First-principles data

A Ga atom (bonded to 5 O at 1.87 to 2.12 Å) in amorphous InGaO_x (In/Ga = 1/5) (defect-free, quenched sample 7) was studied in LAK on r²SCAN geometries (remark: such values missed their lab check; a learned potential made the glass), where its quadrupole coupling C_Q of ⁷¹Ga equals 23.2 MHz.